Computed values

| compound | space group | system | functional | remark | result |
|---|---|---|---|---|---|
| methylated amorphous SiO2 (a model of SiOCH), with 2.8 Si-CH3 and 1.4 OH per nm² | - | reaction OH* + PhPO3H2 → C6H6O3P* + H2O (PhPO3H2 = phenylphosphonic acid), 1.45 nm² cell | r2SCAN+rVV10 | this method missed its lab check on barriers; one patch of a glass that a learned potential made; the slab may have a lower form | activation barrier from the adsorbed state 1.94 eV; saddle-point energy relative to the isolated reactants 0.51 eV |
| InGaZnO4 | P2/m | Li on Zn's site, with its cations ordered, net spin 1 μB at charge 0 and 0 μB at charge -1 | HISS | this method missed its lab check | (0/-1) CTL above the VBM 1.18 eV; (0/-1) CTL below the CBM 2.86 eV |